DFT results

At the revPBE level, VSiC₂ (space group P6₃mc) shows a density of states within about 0.4 eV of the Fermi energy of 0.538 states/eV per atom.
At the DFT-PBEsol level, WMoN₂ (space group P3m1) (superlattice period 4 + 4) shows a density of states within about 0.4 eV of the Fermi energy of 0.368 states/eV per atom.
According to DFT (LDA), Ga₄PAsBiSb (space group Cm) (superlattice period 1 + 1) has a density of states within about 0.4 eV of the Fermi energy of 0.097 states/eV per atom.
At the DFT (LDA) level, VMoS₂Te₂ (space group P3m1) shows a density of states within about 0.4 eV of the Fermi energy of 0.419 states/eV per atom, an electron spin polarization in an energy window around E_F of -18.04 % and a max. atomic spin moment m_s of 0.525 μB.
At the DFT (LDA) level, MoWTi₂Si₄ (space group Pmm2) shows a density of states within about 0.4 eV of the Fermi energy of 0.464 states/eV per atom.
At the LAK level, TaN (tantalum mononitride) (space group P6̄2m) shows a density of states within about 0.4 eV of the Fermi energy of 0.088 states/eV per atom.
At the DFT-PBEsol level, YLaCF (space group R3̄m) (superlattice period 2 + 2) shows a density of states within about 0.4 eV of the Fermi energy of 0.328 states/eV per atom.
According to WC, NiB (nickel monoboride) (space group Pnma) has a density of states within about 0.4 eV of the Fermi energy of 0.408 states/eV per atom.
At the LDA+U level, AuTh (space group Cmcm) shows a density of states within about 0.4 eV of the Fermi energy of 0.987 states/eV per atom.
At the PBE+U level, CuSrBaO₂Te (space group P4/mmm) (superlattice period 2 + 2) (remark: doubtful) shows a density of states within about 0.4 eV of the Fermi energy of 0.280 states/eV per atom.
At the PW91 level, TiNbN₂ (space group P3̄m1) shows a density of states within about 0.4 eV of the Fermi energy of 0.623 states/eV per atom.
At the DFT (r2SCAN) level, TiZrSi₂ (space group P2₁/m) shows a density of states within about 0.4 eV of the Fermi energy of 0.349 states/eV per atom.
At the WC level, Sn₂WZrSe₄S₄ (space group C2/m) (superlattice period 1 + 1) shows a density of states within about 0.4 eV of the Fermi energy of 0.432 states/eV per atom.
At the rev-vdW-DF2 level, TiReS2Se2 (space group P3m1) shows a density of states within about 0.4 eV of the Fermi energy of 0.668 states/eV per atom, an electron spin polarization in an energy window around E_F of 5.76 % and a max. atomic spin moment m_s of 0.199 μB.
According to DFT-PBE, Cu₃Se₂ (space group P4mm) has a density of states within about 0.4 eV of the Fermi energy of 0.501 states/eV per atom.
At the revPBE level, NiCuRu₄ (space group P3̄m1) (superlattice period 2 + 2) shows a density of states within about 0.4 eV of the Fermi energy of 1.180 states/eV per atom.